Computed values

At the r2SCAN with semicore states level, an O atom (bonded to 1 In, 1 Ga and 2 Zn at 1.83 to 2.23 Å) in InGaZnO4 in the amorphous state (defect-free, quenched sample 8) (remark: such values missed their lab check; a learned potential made the glass) shows an oxygen-17 quadrupolar coupling C_Q of 3.13 MHz.